Simulation summary

* Si3N4 (P31c, trigonal), α-Si3N4-type, shear system (0001)[11-20], remaining stresses relaxed to zero: PBEsol (remark: the indices depend on the axes' setting, which may be turned 180° about c from the usual one) Cauchy shear stress at 1.4% shear strain 1.70 GPa, Cauchy shear stress at 3.5% shear strain 4.25 GPa, Cauchy shear stress at 7% shear strain 8.51 GPa, Cauchy shear stress at 10.5% shear strain 12.8 GPa, Cauchy shear stress at 14% shear strain 17.0 GPa, Cauchy shear stress at 17.5% shear strain 21.3 GPa